Simulation summary

r2SCAN+rVV10 run on triclinic C6H4FeN3O4S (space group P-1) finished: principal component of the electric field gradient at the iron site = -5.52 ×10²¹ V/m², Fe quadrupolar asymmetry parameter ηQ = 0.98, principal component of the electric field gradient at the sulfur site = 14.1 ×10²¹ V/m², S quadrupolar asymmetry parameter ηQ = 0.45, S quadrupolar coupling constant CQ (absolute value) = 23.6 MHz, frequency of the uppermost S NQR line = 12.2 MHz